B3LYP-D4/C-PCM run on Si-O bond breaking by H2F3⁻(aq) in SiO2 modeled as a SiF3-OSi(OH)3 cluster, 3 further explicit waters, etchant at 1 mol/L, associative path (remark: this method missed its lab check) finished: Gibbs energy rise at 25 °C (between the two points that set ωB97M-V's barrier) = 24.0 kJ/mol